DFT results

formula; case; functional; remark; shortest bond from adsorbate Mo to surface Mo [Å]; shortest bond from adsorbate Cl to surface Mo [Å]; shortest bond from adsorbate O to surface Mo [Å]; longest Mo-Cl bond length within the adsorbate [Å]; longest Mo-O bond length within the adsorbate [Å]
MoO2Cl2 on Mo(110) with 8.0 preadsorbed Cl atoms per nm²; A = 1.12 nm²; rev-vdW-DF2; the layer rearranges into a higher form than its reference, and a lower one may exist; 2.54; 2.67; 2.03; 2.51; 2.13